First-principles data

We ran a photodiode's simulation (drift-diffusion, with HSE06's gap and AMSET on r2SCAN's bands) on BaAlBO4 [R3] (wavelength: 430, thickness: 400, diameter: 20, bias: 0.8, gap: HSE06, bands: semilocal) and found that its QE (λ = 430 nm) is 0.00 % and its product of 3 dB bandwidth and QE is 0.00 GHz.